Formula, Symmetry, System, Functional, Remark, Result, experiment
MgYCu2, Fm-3m, "La substituting for Y, 1 in 8", PET-OMat-S (machine-learned potential), -, substitutional energy 0.20 eV, -
(11-20)-oriented Ru7Co surface, P-6m2, film 6.7 angstroms in thickness, LDA, -, workfunction 4.50 eV, -
CoAlCl6, C2, "two-dimensional (2D) nanosheet, 3 layers thick", rVV10, -, calculated energy gap 1.28 eV, -
(1 0 0)-oriented SrAu2P surface, I-4m2, film 4.3 angstroms in thickness, r2SCAN, -, γ_surf 0.79 J m-2, -
BaO, P63/mmc, -, vdW-DF2, doubtful: it includes the strain energy of another functional's geometry, formation energy -2.88 eV/atom, "BaO (Fm-3m): formation enthalpy = -558.2 kJ/mol, or -2.893 eV/atom (298 K)"
(1 0 0)-oriented TiTa surface, Cmmm, film 6.9 angstroms in thickness, r2SCAN, "doubtful: the cells may differ in a second way, such as a distortion that only some of them made, so their differences needn't come from the stated change", separation of the film's two opposite outermost atomic planes 4.600 Å, -
Mn5Si3, P63/mcm, "Sb on the Si site, 8.33% Sb-doped", PBEsol, doubtful, length of lattice vector a 6.748 Å; c 4.609 Å; average distance from the dopant site to its 11 nearest neighbors 2.581 Å; volume change per atom 4.564 %, -
ordered Zr0.25Ti0.75SiO4, C2, -, r2SCAN, -, ρ 4.571 g/cm^3; mean nearest-neighbor separation 1.713 Å; length of lattice vector a 6.521 Å; lattice parameter b 10.30 Å; c 6.523 Å; β (conventional cell) 90.00 deg, -
(0 1 0)-oriented MnBiO4 surface, Cmmm, film 6.7 angstroms in thickness, r²SCAN+rVV10, -, workfunction 6.49 eV, -
Mg2Cd4S5Te, Cm, -, r2SCAN, -, calculated energy gap 1.33 eV, -
InCu3Ga4O8, Pmm2, "neutral O vacancy (site 2 of 4), 32-atom cell", HISS, -, calculated largest energy gap near the Fermi level 0.375 eV; calculated HOMO-LUMO gap 0.000 eV, -
CaZn2Sn2, P4/nmm, "neutral Zn on the Sn site (4-fold site), supercell of 30 atoms", PBEsol, -, DOS near EF (about ±0.4 eV) 0.254 states/eV per atom, -
(11-20)-oriented InAlBP3 surface, P3m1, film 3.7 angstroms in thickness, PBEsol, -, electron affinity (EA) 4.15 eV, -
Rb2CuTaSe4, Fddd, -, r2SCAN, -, formation energy -1.14 eV/atom, -
ordered Mg0.8Zn0.2S0.2Se0.8, P1, -, AK13, -, hole eff. mass (directional harmonic avg.) 0.833 mₑ, -
(11-20)-oriented BaSr2Ca4 surface, P3m1, film 10.0 angstroms in thickness, HSE06, doubtful: it includes the strain energy of another functional's geometry, γ_surf 0.40 J m-2, -
Hf4ZrN4, I4/m, -, r2SCAN, -, length of lattice vector a 7.200 Å; c 4.507 Å, -
Al3As2Sb, P63mc, "(10-10) surface, 7.1 Å film", PBEsol, -, electron affinity (EA) 3.94 eV, -
ScIrCoB2, I-4m2, "neutral Ir-site vacancy, supercell of 25 atoms", MS-B86bl, "doubtful: the average over energy may be far from the value at the Fermi level itself, and can even change the other way", DOS near EF (about ±0.4 eV) 0.474 states/eV per atom, -
Ba3Nb2O7, I4/mmm, "Sb on the Nb site, 1 out of 4", HSE06, -, DOS near EF (about ±0.4 eV) 0.250 states/eV per atom, -
In7Te10, R32, "Mg substituting for In (site 1 of 3), 1 in 14", HSE06, doubtful: it includes the strain energy of another functional's geometry, substitutional energy 0.31 eV, -
(11-20)-oriented Ti4AuInC2 surface, P-6m2, film 7.7 angstroms in thickness, r²SCAN+SOC, -, workfunction 3.53 eV, -
Sr2Ir2GaSi, P4mm, -, PBEsol, -, average volume per atom 22.5 Å^3/atom, -
Mn2Ga3, P4/m, "Pb on the Ga site (next to 8 Ga and 4 Mn), 1 out of 18", LDA, -, DOS near EF (about ±0.4 eV) 0.642 states/eV per atom; spin polarization P close to the Fermi level -12.47 %; total magnetization of the cell 31.77 μ_B; maximum atom-resolved spin moment 2.811 μ_B, -